First-principles data

With r²SCAN+rVV10, we obtain for the reaction H* + H* → H2(g) (recombinative desorption) at neighbouring atoms of two dimers in one row (Si-H and Si-H) on otherwise uncovered Si(001)-2×1 surface, one Sn atom buried just below the reacting site (2.36 nm² cell) a zero-point energy correction to the activation energy of -0.10 eV and a zero-point vibrational energy (ZPVE) correction to the reaction energy for forming the separated products of -0.16 eV. Calculations on the etch step (*Ge)2(*GeH)GeH + CF2(g) → (*Ge)2GeH-CF2-*GeH (CF2 inserting into the Ge-Ge dimer bond) on H-terminated Ge(100)-(2×1) (one H per dimer atom) (1.28 nm² cell) with r²SCAN+rVV10 yield a ΔZPE‡ (relative to the adsorbed state) of 0.02 eV, a zero-point energy correction to the TS energy with respect to the isolated reactants of 0.05 eV, a zero-point vibrational energy (ZPVE) correction to the pre-reaction adsorption energy of 0.03 eV and a ZPE correction to the reaction energy (separated reactants → product) of 0.09 eV. With r²SCAN+rVV10, we obtain for the reaction O-HfI3* + H2O → O-HfI2(OH)* + HI (co-reactant's ligand exchange; following O-H* + HfI4 → O-HfI3* + HI; the grafted Hf is bonded to one O and one OH of the surface) on α-cristobalite SiO2(101) with 4.9 single silanols per nm² (1.63 nm² cell) a ΔZPE‡ (transition state minus adsorbed state) of -0.20 eV, a ZPE correction to the transition state energy, referenced to the separated reactants of -0.09 eV, a zero-point vibrational energy (ZPVE) correction to the adsorption energy of the reactant before it reacts of 0.11 eV and a zero-point energy correction to the reaction energy from the separated reactants to the separated products of -0.08 eV. With r²SCAN+rVV10, we obtain for the etch step CH3F(g) → CH3 (on 1 O) + F (on 1 W) (CH3F breaking its C-F bond) on bare monoclinic WO3(001) (1.08 nm² cell) a zero-point energy correction to the activation barrier, relative to the adsorbed state of -0.02 eV, a ZPE correction to the transition-state energy (vs. separated reactants) of 0.04 eV, a ΔZPE_ads (before reaction) of 0.06 eV and a zero-point energy correction to the reaction energy, from separated reactants to product of 0.06 eV. Calculations on the etch step (*Si)(*SiH)2SiH + NH3(g) → (*SiH)2SiH(NH2) + *SiH (NH3 breaking the Si-Si back bond) on H-Si(110) surface with each top Si atom singly terminated (1.25 nm² cell) with r²SCAN+rVV10 yield a ΔZPE‡ (relative to the adsorbed state) of -0.06 eV, a zero-point energy correction to the TS energy with respect to the isolated reactants of -0.05 eV, a zero-point vibrational energy (ZPVE) correction to the pre-reaction adsorption energy of 0.02 eV and a ZPE correction to the reaction energy (separated reactants → product) of -0.04 eV. Calculations on the reaction S-H* + SiMe3(NMe2) → S-SiMe3* + HNMe2 (first ligand exchange) on zinc-blende ZnS(110), with one H2S for each top Zn, a third of them split into SH and H (1.22 nm² cell) with r²SCAN+rVV10 (remark: the reference surface relaxed to a lower form; the saddle covers only a later part of the step) yield a ΔZPE of the activation barrier, relative to the path's initial state of -0.01 eV and a ZPE correction to the transition state energy, referenced to the separated reactants of 0.09 eV. With r²SCAN+rVV10, we obtain for the reaction H2(g) + CH3* → H* + CH4(g) (exchange with a surface group; the molecule's H atom bonds to the surface group's C atom, and the rest of the molecule stays on the surface) at a surface Ga atom on otherwise adsorbate-free GaN(11-20) surface (a neighbouring N bears H, 1.14 nm² cell) (remark: a state may be no true minimum) a ΔZPE‡ (transition state minus adsorbed state) of -0.02 eV and a zero-point vibrational energy (ZPVE) correction to the adsorption energy of the reactant before it reacts of 0.08 eV. With r²SCAN+rVV10, we obtain for the reaction H* + H* → H2(g) (recombinative desorption) at neighbouring atoms of two dimers in one row (Si-H and Si-H) on H:Si(001)-2×1 with one P atom paired with the first atom in its dimer (no H on P, 2.36 nm² cell) a zero-point energy correction to the activation energy of -0.10 eV and a zero-point vibrational energy (ZPVE) correction to the reaction energy for forming the separated products of -0.16 eV. With r²SCAN+rVV10, we obtain for the etch step (*Ge)2SiCl2 + HCl(g) → (*Ge)SiCl3 + *GeH (HCl breaking the Si-Ge back bond; once the site has reacted with 1 Cl2) on Si0.5Ge0.5(100)(2×1) with two Cl per dimer (one on each atom) (at the Si that starts bonded to Cl at 2.03, Cl at 2.09, Ge at 2.37 and Ge at 2.43 Å, whose 2.37 Å bond breaks, 1.22 nm² cell) (remark: includes the strain of a crowded layer; one random arrangement of the alloy; other bonds change too) a ΔZPE‡ (relative to the adsorbed state) of -0.07 eV, a zero-point energy correction to the TS energy with respect to the isolated reactants of -0.05 eV and a ZPE correction to the reaction energy (separated reactants → product) of 0.03 eV. Calculations on the etch step PF3(g) → F (on 1 Zr) + PF2 (on 1 O and 2 Zr) (PF3 breaking its P-F bond) on adsorbate-free monoclinic ZrO2(-111) (1.33 nm² cell) with r²SCAN+rVV10 (remark: the path starts from an adduct; the saddle covers only a later part of the step) yield a ΔZPE‡ (relative to the adsorbed state) of -0.01 eV. Calculations on the reaction H* + H* → H2(g) (recombinative desorption) at neighbouring atoms of two dimers in one row (Ge-H and Ge-H) on otherwise clean germanium(001)-2×1 with one carbon atom bonded to the first atom as its dimer partner (2.56 nm² cell) with r²SCAN+rVV10 yield a zero-point energy correction to the activation energy of -0.12 eV and a zero-point vibrational energy (ZPVE) correction to the reaction energy for forming the separated products of -0.12 eV. Calculations on the reaction OH* + aniline → NHPh* + H2O (surface group's replacement) on hydroxylated bixbyite Y2O3(111), with 3.1 bridging OH per nm² (1.94 nm² cell) with r²SCAN+rVV10 yield a ΔZPE‡ (transition state minus adsorbed state) of -0.04 eV, a ZPE correction to the transition state energy, referenced to the separated reactants of -0.02 eV and a zero-point vibrational energy (ZPVE) correction to the adsorption energy of the reactant before it reacts of 0.02 eV.